DD-PBE0 on HSE06 geometries predicts that Ru on Zn's site in wurtzite ZnO (space group P63mc) (charge +3, spin 1/2, about Cs symmetry, nucleus: Zn with 4 O at 1.96 to 2.08 Å, 3.42 Å from the atom with the most spin) has a quadrupole coupling eQVzz/h of ⁶⁷Zn of 14.7 MHz and a net spin on the atom (in its Voronoi cell) of 0.006 electrons.
transition-state theory on rev-vdW-DF2//r²SCAN+rVV10 gives the reaction EtSH → C2H5S* + H* (EtSH = ethanethiol) on bare Ru(0001) (1.01 nm² cell, gas at 10 Pa) (remark: this method missed its lab check on sticking probabilities) a log10 of the net rate per site in s⁻¹, ignoring competing reactions (150 °C) of 4.5, a log10 of the net rate per site in s⁻¹, ignoring competing reactions (250 °C) of 4.5, a log10 of the net rate per site in s⁻¹, ignoring competing reactions (350 °C) of 4.4 and a log10 of the net rate per site in s⁻¹, ignoring competing reactions (450 °C) of 4.4.
optB88-vdW//rev-vdW-DF2 gives an adlayer of EtCp on Co(0001) (1.33 nm² cell) (remark: not checked against measurements) a mean formation energy per adsorbate (0.8 per nm², against CH4(g) and H2(g)) of 5.41 eV, a mean formation energy per adsorbate (1.5 per nm², against CH4(g) and H2(g)) of 5.47 eV, a mean formation energy per adsorbate (2.3 per nm², against CH4(g) and H2(g)) of 5.46 eV, a mean formation energy per adsorbate (3.0 per nm², against CH4(g) and H2(g)) of 5.66 eV and a mean formation energy per adsorbate (3.8 per nm², against CH4(g) and H2(g)) of 6.17 eV.
HISS predicts that N on O's site in amorphous In-Ga-Zn oxide (In:Ga:Zn = 2:3:1) (at an O site originally bonded to Ga at 1.86 Å, Zn at 2.05 Å, In at 2.10 Å, In at 2.30 Å, Fermi level at the conduction band minimum, against ½N2 and ½O2) (remark: a learned potential made the glass; not checked against measurements, and a related check on crystals missed; one site in one model) has a formation energy (charge +1) of 5.93 eV and a formation energy (charge -1) of 3.60 eV.
r²SCAN-D4//ωB97X-D3(BJ) gives the gas-phase abstraction TiBr4 + CH3 → TiBr3 + CH3Br (remark: the same calculation in ωB97M-V missed its lab check on transition metals' reaction enthalpies) a reaction enthalpy at 298 K of 55.4 kJ/mol.
r2SCAN meta-GGA gives a Zn atom (with a share of the trapped electrons; neighbours O at 1.99, 2.00 and 2.04 Å; nearest metal Zn at 2.35 Å; 2.98 Å from the defect) at an O vacancy holding one H (charge -1; as H on metal; the missing O was bonded to 1 In, 2 Ga and 1 Zn; nearest metals Ga at 1.9 Å, Ga at 2.2 Å, In at 2.3 Å, Ga at 2.9 Å and Zn at 3.0 Å) in InGaZnO4 in a low-density amorphous state at 4.75 g/cm³ (remark: a learned potential made the glass; metals trap two of the electrons, and in HSE06 such forms are almost never as stable as charge +1) a gain of s electrons in the atom's sphere (relative to the same atom without the defect) of 0.07.
r²SCAN + SOC + Boltzmann transport with a constant mean free path predicts that Heusler Ga2RhLi (relaxed using the r2SCAN functional) (remark: not checked against measurements) has a transverse orbital magnetoresistance Δρ/ρ (averaged over three axes, with field times mean free path at 100 T nm) of 0.37 %, a transverse orbital magnetoresistance Δρ/ρ (averaged over three axes, with field times mean free path at 1000 T nm) of 14 %, a longitudinal orbital magnetoresistance Δρ/ρ (averaged over three axes, with field times mean free path at 100 T nm) of 0.23 % and a longitudinal orbital magnetoresistance Δρ/ρ (averaged over three axes, with field times mean free path at 1000 T nm) of 10 %.
r²SCAN+rVV10 gives AlCl3/(2×2)-O/Pt(111) with a quarter monolayer of fcc-site O (not dissociated, surface concentration 0.94E14 cm-2) a net Bader charge on the adsorbate of 0.24 e and a work function change on adsorption of 0.57 eV.
r²SCAN + T-matrix and Boltzmann transport predicts that H on O's site in bixbyite In2O3 (space group Ia-3) (charge +1, no free-carrier scattering, 1e20 defects/cm³) (remark: this method missed its lab check on dopants that give free carriers; the defect's scattering is probably a little low; rough, as an atom is too loosely held to be harmonic) has a lattice thermal conductivity at 200 K of 15.1 W/(m K), a lattice thermal conductivity at 400 K of 7.85 W/(m K) and a lattice thermal conductivity at 600 K of 5.55 W/(m K).
r²SCAN + Landauer transport predicts that the C2/m CuAl(010) / 7.4 Cl atoms per nm² / C2/m CuAl(010) junction (listed from the bottom up, close-packed rows parallel) (remark: this method missed its lab check on sharp joins of pure metals; an idealized interface; a lower structure may exist) has a specific resistance of 23.7 fΩ m², a mean electron reflection probability of 93.7 % and a Landauer conductance per area of 0.03951 ×10¹⁵ S/m².
r²SCAN+rVV10 predicts that a 4-atom In cluster on α-cristobalite SiO2(101) with 4.9 F per nm² (lowest form found, unreacted with the surface) (remark: this method missed its lab check) has a binding energy per atom against isolated adatoms (positive if bound) of 1.11 eV, a binding energy per atom against free atoms (positive if bound) of 1.40 eV and an energy to split into adsorbed clusters of 2 and 2 atoms of 2.04 eV.
PW6B95-D3(BJ)//ωB97X-D3(BJ) predicts that the gas-phase ligand exchange MoCl5 + AlH3 → MoHCl4 + AlH2Cl (remark: not checked against measurements) has a reaction enthalpy at 298 K of -102.6 kJ/mol.
r²SCAN+rVV10 with HSE06 band edges gives a Sr dopant on a Mo site (SrMo) in molybdenite (MoS2) (space group P63/mmc) (remark: a further charge may be stable) a highest stable charge of 0.00 e.
r²SCAN+rVV10 predicts that one H2O molecule in amorphous-phase Ta2O5 (at rest in the deepest energy well of a single cell, centered 1.84 Å from the closest atom of the undisturbed matrix, with a closest contact of 1.55 Å between H and O) (remark: a learned potential made the glass; bonds of the glass change; for the intact gas, which may also react with the glass) has a Bader charge of the molecule of 0.05 e, a longest bond length in the molecule of 1.011 Å, a largest displacement of an atom of the glass of 0.80 Å and a strain energy of the glass of 0.93 eV.
r²SCAN + SOC + Boltzmann transport with a constant relaxation time predicts that ZnBaGe (space group P63/mmc) (relaxed using the r2SCAN functional) (remark: the same calculation in r2SCAN missed its lab check on Hall coefficients for a constant mean free path; the mean Hall coefficient's sign depends on the scattering that is assumed; so anisotropic that a polycrystal's value can lie far from the mean) has an ordinary weak-field Hall coefficient at 295 K (negative if electron-like) (field along a) of -11.1 ×10⁻¹⁰ m³/C, an ordinary weak-field Hall coefficient at 295 K (negative if electron-like) (field along c) of 77.8 ×10⁻¹⁰ m³/C and an ordinary weak-field Hall coefficient at 295 K (negative if electron-like) (averaged over directions) of 18.6 ×10⁻¹⁰ m³/C.
ωB97M-V with measured sublimation enthalpies predicts that the reaction 1/2 [RhCl(CO)2]2(g) + 1/4 Si2H6(g) → Rh(s) + 1/2 SiCl2(g) + 2 CO(g) + 3/4 H2(g) (remark: this method missed its lab check) has a reaction enthalpy at 298 K of 0.40 eV.
r²SCAN-D4/SMD//B3LYP-D4 with no outer waters gives the aqueous conversion of [Ge(C3H3O4)(OH)3] (tetrahedral, singlet, ligand bound by 1 carboxyl O, protonated at carboxyl O) to [Ge(C3H2O4)(OH)2(H2O)] (trigonal bipyramidal, singlet, ligand bound by 2 carboxyl O) (balanced by liquid water; ligand, in any protonation state: malonate) (remark: not checked against measurements) a standard Gibbs energy change at 25 °C of 8.0 kJ/mol.
HSE06 hybrid DFT gives interstitial O in zinc-blende ZnS (space group F-43m) (in the lowest form on its migration path) (remark: not checked against measurements) a relaxation volume (charge 0) of 12.0 Å³.
r²SCAN+rVV10 gives Ta(NtBu)(NEt2)3 adsorbed on bare cubic TaN(100), distorted (not dissociated, surface concentration 0.43E14 cm-2) (remark: this method missed its lab check; the thin slab distorts; the surface is metastable, as it has a lower form) an adsorption energy (negative if bound) of -3.88 eV.
PBEsol + Boltzmann transport with a constant relaxation time predicts that Au4Ca3 (space group R-3) (relaxed using the r2SCAN functional) (remark: the same calculation in r2SCAN missed its lab check on Hall coefficients for a constant mean free path) has an ordinary weak-field Hall coefficient at 295 K (negative if electron-like) (field along a) of -2.80 ×10⁻¹⁰ m³/C, an ordinary weak-field Hall coefficient at 295 K (negative if electron-like) (field along c) of -5.63 ×10⁻¹⁰ m³/C and an ordinary weak-field Hall coefficient at 295 K (negative if electron-like) (averaged over directions) of -3.74 ×10⁻¹⁰ m³/C.
HSE06 (relaxed in HSE06) predicts that N on O's site in amorphous In-Ga-Zn oxide (In:Ga:Zn = 2:1:1) (at an O site originally bonded to Zn at 1.92 Å, Zn at 2.02 Å, In at 2.09 Å, In at 2.15 Å) (remark: a learned potential made the glass; not checked against measurements, and a related check on crystals missed; one site in one model) has an effective correlation energy U of -0.51 eV.
ωB97M-V//ωB97X-D3(BJ) predicts that the gas-phase dissociation SiF(NMe2) → Si(NMe2) + F (remark: not checked against measurements) has a bond dissociation energy at 0 K of 6.41 eV.
GGA-PBEsol predicts that the 180° domain wall on (010) in polar orthorhombic (Pca21) HfO2 (tetragonal arrangement kept, polar layers translated by half a lattice period, biaxial strain -3% across the polar direction) (remark: not checked against measurements) has a wall energy of 437.3 mJ/m², a barrier for the whole wall to move one step (with oxygen staying in its cation tetrahedron) of 103.9 mJ/m² and a change in polarization across the wall (with oxygen staying in its cation tetrahedron) of 127.2 μC/cm².
B3LYP-D4/C-PCM predicts that the intermediate in the aqueous oxidation of the Si-Ge bond of SiH(SiH3)2-GeH3 (a cluster model of SiGe) by HO2⁻ (3 further explicit waters, etchant at 1 mol/L, multistep oxidation; at this point: adduct) has a Si-Ge distance (bond to the leaving group) of 2.668 Å, a Si-O distance (new bond) of 1.835 Å and an angle between the new bond and the bond to the leaving group of 175 degrees.
transition-state theory on HSE06-D3(BJ)//r²SCAN+rVV10 predicts that the reaction O-H* + Hf(MeCp)2Me2 → O-Hf(MeCp)2Me* + CH4 (Hf(MeCp)2Me2 = dimethylbis(methylcyclopentadienyl)hafnium) on amorphous Al2O3 with 7.2 OH/nm² (at a gas pressure of 10 Pa, in a 2.22 nm² simulation cell) (remark: r2SCAN+rVV10 missed its lab check on sticking probabilities; includes a surface proton's move; one patch of a glass that a learned potential made; the slab has a lower form) has a log10 of the net rate per site in s⁻¹, ignoring competing reactions (150 °C) of 4.1, a log10 of the net rate per site in s⁻¹, ignoring competing reactions (250 °C) of 4.0, a log10 of the net rate per site in s⁻¹, ignoring competing reactions (350 °C) of 3.4 and a log10 of the net rate per site in s⁻¹, ignoring competing reactions (450 °C) of 2.6.
ωB97X-D3(BJ) predicts that gaseous Ni(C2H4)(CO)⁻ (doublet, anion of: carbonyl(ethylene)nickel) has a shortest Ni-C distance (center to ligand) of 1.730 Å, a longest Ni-C distance (center to ligand) of 1.993 Å and a C-Ni-C2H4 angle of 172 degrees.
r²SCAN+rVV10 gives Pca2₁ Hf0.5Zr0.5O2 with 6.25% Ce on the cation sites ((001) growth plane, -3% biaxial strain, disorder represented by a single quasi-random Hf15Zr15Ce2O64 supercell) (remark: not checked against measurements) a mean static permittivity (at fixed strain) of 22.1, a static permittivity normal to the film (at fixed strain) of 24.6, a mean optical permittivity of 5.05, a static permittivity along the long axis a (at fixed strain) of 19.1, a static permittivity along b (at fixed strain) of 22.6 and a static permittivity along the polar axis c (at fixed strain) of 24.6.
r²SCAN+rVV10 predicts that ZrO2 in the tetragonal P42/nmc phase with 6.25% cerium substitution on the cation sublattice (in-plane cell vectors of the polar phase's (001) plane scaled by +1% biaxial strain, own orientation of lowest energy, one special quasi-random Zr30Ce2O64 cell) has a volume per cation site of 34.84 Å³ and a mean in-plane stress (positive if tensile) of 5.0 GPa.
HSE06 on r²SCAN geometries gives an O atom (bonded to 1 In, 2 Ga and 1 Zn; 2.69 Å from the defect) at interstitial H (charge -1; as H on metal; nearest metals Ga at 1.6 Å, Ga at 2.5 Å, In at 2.7 Å, Ga at 2.9 Å and Ga at 3.4 Å) in amorphous oxide with a metal composition of In:Ga:Zn = 1:4:1 (remark: such values missed their lab check; a learned potential made the glass; usually not the lowest form at this charge) a quadrupole coupling C_Q of ¹⁷O of 5.24 MHz.
scalar-relativistic CCSD(T) gives the Li–Tl pair (neutral atoms, isolated) (ΔE = E_pair − ΣE_atom, lowest electronic state identified) (remark: not checked against measurements; lacks spin-orbit coupling, which matters here) an interaction energy (1.3 Å apart) of 12.91 eV, an interaction energy (1.4 Å apart) of 8.937 eV, an interaction energy (1.5 Å apart) of 6.194 eV, an interaction energy (1.6 Å apart) of 4.276 eV, an interaction energy (1.8 Å apart) of 1.988 eV and an interaction energy (2 Å apart) of 0.765 eV.
ωB97M-V//ωB97X-D3(BJ) predicts that the gas-phase ion-pair formation e⁻ + MgMe → Mg⁺ + CH3⁻ + e⁻ (remark: not checked against measurements) has a thermochemical threshold energy at 0 K of 8.56 eV.
HSE06 hybrid DFT gives nitrogen substituting for oxygen in amorphous indium gallium oxide with In:Ga = 1:2 (O site originally coordinated by two Ga at 1.89 and 2.10 Å and two In at 2.21 and 2.24 Å) (remark: a learned potential made the glass; not checked against measurements, and a related check on crystals missed; one site in one model) a transition level above valence band (+1/-1) of 1.93 eV.